Ca₂Hg₃Sn (space group R-3m) by PBE+D3(BJ) (remark: without LO-TO splitting) -> highest zone-center phonon frequency 165 cm-1
CsLiWO₄ (space group F-43m) by PBE+U (remark: without LO-TO splitting) -> highest zone-center phonon frequency 955 cm-1
NiCuMg (space group P3m1) by SevenNet-0 (machine-learned potential) (remark: without LO-TO splitting) -> highest zone-center phonon frequency 315 cm-1
Li₃NbS₄ (space group P-43m), (001) plane strained biaxially by +2.25% by r²SCAN (remark: without LO-TO splitting) -> highest zone-center phonon frequency 482 cm-1
Al2NP (space group P3m1) by PET-OMat-S (machine-learned potential) (remark: without LO-TO splitting) -> highest zone-center phonon frequency 626 cm-1
Ga₂PAs (space group P3m1), in the In₂PAs lattice by GFN1-xTB (tight binding) (remark: without LO-TO splitting) -> highest zone-center phonon frequency 228 cm-1
rock-salt LaAs (space group Fm-3m), at p = 2 GPa by PET-OMat-S (machine-learned potential) (remark: without LO-TO splitting) -> highest zone-center phonon frequency 120 cm-1
KTiZr₂O₆ (space group P4/mmm) by MACE-MPA-0 (machine-learned potential) (remark: without LO-TO splitting) -> highest zone-center phonon frequency 816 cm-1